monoclinic In2S2Se (001) surface (C2/c), 8.9 Å film by DFT-HSE06 -> computed band gap 2.52 eV
MnFe2ZnN (P4/mmm), neutral N vacancy, 30-atom cell by DFT-PBEsol -> density of states within about 0.4 eV of the Fermi level 0.908 states/eV per atom, spin polarisation near the Fermi level -20.95 %, net spin moment of the cell 28.35 μB, largest spin moment on one atom 1.817 μB
Pd4Au (Immm) by DFT-HSE06 -> density of states within about 0.4 eV of the Fermi level 1.079 states/eV per atom
monoclinic In5GaTeSe5 (Cm) by DFT (LDA) (remark: doubtful: the gap is so narrow that the bands may be inverted) -> mean electron mass 0.06 m_e